First-principles data

With optB88-vdW//r2SCAN+rVV10, we obtain for bis(acetylacetonato)dicarbonylruthenium adsorbed on a full inhibitor layer of butanethiol (bound by BuSH → C4H9S* + ½ H2; 5.7 per nm²) on clean Ru(0001) surface (1.57 nm² of surface per supercell) (remark: not checked against measurements) a non-dissociative adsorption energy (negative if bound) of -0.82 eV.